Computed values

## BI3 (P63/m)
r2SCAN+D4 results
net magnetic moment: 0.00 μB/atom

## Tl₂SnS₃ (Pnma, #62)
DFT-r2SCAN results
net magnetic moment: 0.00 μB/atom

## Gd₃ZrSbAs₃ (Pm3̄m, #221)
DFT-r2SCAN results
net magnetic moment: 0.00 μB/atom

## Th₃NiPt₂Al₃ (P6̄2m, #189)
DFT-r2SCAN results
net magnetic moment: 0.00 μB/atom

## CsCu₃Se₂ (P3̄m1, #164)
DFT-PBE results
net magnetic moment: 0.00 μB/atom

## Ir₂TeBr₅ (P1̄, #2)
r2SCAN+D4 results
net magnetic moment: 0.00 μB/atom

## IrTaTe (F-43m)
DFT-r2SCAN results
net magnetic moment: 0.00 μB/atom

## K₂PtTe (Cmcm, #63)
DFT-HSE06 results
net magnetic moment: 0.00 μB/atom

## cubic Sr₂Si
r2SCAN+rVV10 results
net magnetic moment: 0.00 μB/atom

## CeMg₈Zn (Cm, #8)
DFT-r2SCAN results
remark: the magnetic order is undecided
net magnetic moment: 0.00 μB/atom

## Zr2Mn2InGa (Cmcm)
DFT-r2SCAN results
net magnetic moment: 0.00 μB/atom

## Cs2KMgCl5 (Pmm2)
r2SCAN+rVV10 results
net magnetic moment: 0.00 μB/atom

## K2Sn2S5 (C2/c)
DFT-PBE results
net magnetic moment: 0.00 μB/atom

## Sr₃CaN₂I₂ (Cm, #8)
DFT-r2SCAN results
net magnetic moment: 0.00 μB/atom

## Li₅MgZnN₃ (R3m, #160)
DFT-r2SCAN results
net magnetic moment: 0.00 μB/atom

## RbBe₂F₅ (P321, #150)
r2SCAN0 results
net magnetic moment: 0.00 μB/atom

## KAgSe (P4/nmm, #129)
HSEsol results
net magnetic moment: 0.00 μB/atom

## RbNa₃SnO₃ (R3̄, #148)
DFT-r2SCAN results
net magnetic moment: 0.00 μB/atom

## Rb₂P₂S₆ (Immm, #71)
r2SCAN+rVV10 results
net magnetic moment: 0.00 μB/atom

## CsGdZnTe₃ (Cmcm, #63)
DFT-PBE results
net magnetic moment: 0.00 μB/atom

## Gd2SnSe4 (Fdd2)
DFT-r2SCAN results
net magnetic moment: 0.00 μB/atom

## MgMnS₂ (R3̄m, #166)
r2SCAN+rVV10 results
net magnetic moment: 0.00 μB/atom

## NaFe₃O₂N₂ (P2₁, #4)
DFT-r2SCAN results
net magnetic moment: 0.00 μB/atom

## hexagonal SrMnO₃ (P6₃/mmc, #194)
DFT-r2SCAN results
net magnetic moment: 0.00 μB/atom